Within r2SCAN+D3(BJ), CH$_4$N$_2$S (No. 129) is found to have a calculated band gap of 4.35 eV. ZnIr$_2$Fe (No. 123) (+2% biaxial strain in the (001) plane) was studied in WC, where its net magnetic moment equals 0.00 μB per atom. As measured, TlCuTe2 (phase not stated) has a formation enthalpy of -72.6 kJ/mol (298 K, EMF). TlCuTe$_2$ (No. 122) was studied in AM05 (remark: doubtful: it includes the strain energy of another functional's geometry), where its formation energy equals -0.01 eV per atom. Within HSE, Al$_4$Pt$_2$V (No. 166) (remark: not the ground state) is found to have a density of states within about 0.4 eV of the Fermi level of 0.303 states/eV per atom and a largest spin moment on one atom of 2.498 μB. Within SevenNet-0 (machine-learned potential), Ir$_4$TaCa$_2$Si$_3$ (No. 115) is found to have a formation energy of -0.82 eV per atom. Within HSE, AgPd$_2$Sr$_2$ (No. 71) is found to have a density of states within about 0.2 eV of the Fermi level of 0.271 states/eV per atom. Within PET-OMat-S (machine-learned potential), Ni9GeSb2 (P4/mmm) (-2% uniaxial strain along [001]) is found to have a volume of 12.3 Å³ per atom. Within LAK, Zr$_3$HfS$_8$ (No. 12) (+5.4% shear strain between [010] and [100]) is found to have a calculated band gap of 1.32 eV. Cs4ZnCdSb2H2 (Pm) was studied in HSE, where its calculated band gap equals 1.90 eV. Zn$_2$Cd$_3$STe$_4$ (No. 8) was studied in HSE, where its calculated band gap equals 1.58 eV. TaWN2 (P-6m2) (-3.6% biaxial strain in the (0001) plane) was studied in r²SCAN, where its lowest optical phonon at the zone centre (negative if imaginary) equals 139.4 cm⁻¹. Within rev-vdW-DF2, Pt$_2$SnSSe$_5$ (No. 156) (+3% biaxial strain in the (0001) plane) is found to have a volume of 22.1 Å³ per atom. Within GGA-PBEsol, Al$_4$InSb$_4$As (No. 82) is found to have a mean electron effective mass of 0.07 electron masses. Within r²SCAN, CdPt$_2$Cr (No. 123) (-2.4% uniaxial strain along [110]) is found to have a density of states within about 0.4 eV of the Fermi level of 0.659 states/eV per atom, a largest spin moment on one atom of 2.966 μB, an energy relative to the unstrained cell of 4.401 meV/atom and a uniaxial stress, positive in tension of -3.784 GPa. Within GFN1-xTB (tight binding), AlIn$_4$P$_4$Sb (No. 44) is found to have a volume of 26.4 Å³ per atom. Zr$_2$In$_2$Se$_3$S$_3$ (No. 6) was studied in BEEF-vdW, where its formation energy equals -0.90 eV per atom.